Computed values

Within TASK, Pb2CdSnSe4 [R-3m] is found to have a calculated smallest direct gap of 1.083 eV.
Within DFT-HSE06, GeSi₇ [I-42m, No. 121] ((001)-plane biaxial strain: +1%) is found to have a calculated smallest direct gap of 1.116 eV.
Bi₃Mg₂As [C2, No. 5] (lattice parameters set to Mg₂Sb₃As values) was studied in DFT-HSE06, where its calculated smallest direct gap equals 0.665 eV.
InScN₂ [R3m, No. 160] (uniaxial strain ∥ [0001]: +1.5%) was studied in evGW@r2SCAN, where its calculated smallest direct gap equals 2.334 eV.